DFT results

Cu2MgSiSe2Te2 (space group Fmm2) | HISS | mean electron mass 0.21 m_e
TaAgPd (space group Ama2) | HISS (remark: doubtful) | energy of mixing from TaPd2 and TaAg2 in the Cmcm structure 4.112 meV/atom
AlNH$_{2}$ (space group Cm, monoclinic) | DFT (LDA) | calculated band gap 4.04 eV
NbMo$_{2}$Cu (space group P4/mmm, tetragonal) | DFT (LDA) | density of states within about 0.2 eV of the Fermi level 0.728 states/eV per atom | mean Fermi velocity 5.319 10⁵ m/s